Calculated properties

DFT (PBEsol) predicts that ordered GeS$_{0.2}$Se$_{0.4}$Te$_{0.4}$ (R3m) has a density of 5.937 g/cm³ and a lattice constant a of 4.006 Å. DFT (r2SCAN) predicts that VPt2 (Cmcm) has a density of 16.87 g/cm³, a mean distance to the nearest neighbour of 2.668 Å, a lattice constant a of 8.244 Å, a lattice constant b of 4.727 Å, a lattice constant c of 4.457 Å and a mean distance from the V site to its 10 nearest neighbours of 2.711 Å.